formula  space group  system  functional  remark  result
Nb2LaNaO6  P4/mmm  -  DFT-PBEsol  -  mean atomic volume 12.7 Å³/atom
AlInAs2  P3m1  -1% biaxial strain in the (11-20) plane  DFT-r2SCAN  -  E_strained − E_unstrained 2.106 meV atom⁻¹; avg. in-plane stress (+ = tension) -1.323 GPa
Ru2NiGe2  I4mm  -  revTPSS  -  computed energy gap 0.00 eV
MgMnZn2N  P4/mmm  -  LAK  not the ground state  density of states N(E) averaged over approximately EF ± 0.2 eV 0.347 states/eV per atom; spin polarization around the Fermi energy 6.07 %; largest local magnetic moment (spin contribution) 3.885 μB
Cs2GeI4  I4/mmm  -  PET-OMAD-S (machine-learned potential)  -  bulk modulus B 14 GPa
Nb3Co8Pt  P3m1  -  DFT-r2SCAN  -  density of states N(E) averaged over approximately EF ± 0.4 eV 1.099 states/eV per atom; spin polarization around the Fermi energy -30.29 %; largest local magnetic moment (spin contribution) 1.758 μB
In12NiCo3  Amm2  at 6 GPa  DFT-r2SCAN  -  density of states N(E) averaged over approximately EF ± 0.4 eV 0.375 states/eV per atom
Zn2AlNSe2  Cmc21  -  RS-DDH  -  computed lowest direct bandgap 2.864 eV
AgPt6Zr  P4/mmm  +2.4% biaxial strain in the (001) plane  MS-PBEl  -  density of states N(E) averaged over approximately EF ± 0.2 eV 0.892 states/eV per atom; E_strained − E_unstrained 14.12 meV atom⁻¹; avg. in-plane stress (+ = tension) 5.759 GPa
PtSn2VSe8  P-3m1  -  rev-vdW-DF2  -  mean atomic volume 23.3 Å³/atom
WCoNiCu  Pmmm  -  DFT-PBEsol  -  density 12.84 g/cm³; mean distance to the closest neighbouring atom 2.466 Å; unit-cell parameter a 3.446 Å; b lattice parameter 3.530 Å; lattice parameter c 3.881 Å; mean bond length between the W site and its 12 nearest neighbours 2.562 Å
C12H7NO3  P-1  -  HSE06+D3  -  computed energy gap 2.99 eV
Al2InSc4N7  R-3m  -  DFT-PBEsol  -  ΔHf -1.48 eV atom⁻¹
Sn2AgCa  P4/nmm  -  DFT-PBEsol  -  ΔHf -0.40 eV atom⁻¹
PdAuAgSn2  P3m1  -  DFT-HSE06  -  lowest Γ-point phonon frequency excluding acoustic modes (imaginary reported as negative) 43.13 cm-1
CoTa  Pm-3m  -2% biaxial strain in the (001) plane  DFT (LDA)  not the ground state  density of states N(E) averaged over approximately EF ± 0.2 eV 1.474 states/eV per atom; average Fermi velocity 3.583 10⁵ m/s; largest local magnetic moment (spin contribution) 0.000 μB
In2TlCsCl4  P2/m  on the lattice of RbTlIn2Cl4  DFT-r2SCAN  -  shear modulus (VRH average) 5.60 GPa; E_Hill 15.63 GPa; ν (Hill average) 0.395; longitudinal wave speed cL in a polycrystal 2.713 km s⁻¹; aggregate shear-wave velocity VS 1.131 km s⁻¹
Ag3P11  Cm  at 3 GPa  DFT-HSE06  -  maximum first-shell bond length around silver 2.579 Å; volumetric strain -4.733 %
MoO3  Cmcm  +1% uniaxial strain along [100]  r²SCAN+rVV10  -  maximum first-shell bond length around oxygen 1.935 Å; mean lateral strain ε_lat -0.150 %
Ni6TaSi  P4/mmm  -  PET-OMat-S (machine-learned potential)  -  bulk modulus B 219 GPa
AlCl3  P21/c  at 8 GPa  evGW0@PBEsol  -  computed energy gap 6.52 eV
Rb2K2AgAuP2  Pm  +1.5% biaxial strain in the (010) plane  DFT-r2SCAN  -  computed lowest direct bandgap 1.325 eV
CsPo  Pbam  +2% biaxial strain in the (001) plane  DFT-HSE06  -  unit-cell parameter a 6.458 Å; b lattice parameter 12.11 Å; lattice parameter c 5.181 Å; density 5.602 g/cm³; mean distance to the closest neighbouring atom 3.468 Å; min. Po–1NN distance 2.980 Å
Tl2SeCl4Br2  I4/mmm  -1.5% biaxial strain in the (001) plane  DFT-HSE06  -  computed energy gap 2.92 eV